DFT results

orthorhombic Y2Ga3Al2 (Cmcm)
functional: r2SCAN meta-GGA
permittivity at 633 nm (ε1): -0.25
permittivity at 633 nm (ε2): 32

tetragonal CrPt6Al (P4/mmm)
functional: r2SCAN meta-GGA
permittivity at 633 nm (ε1): -0.71
permittivity at 633 nm (ε2): 29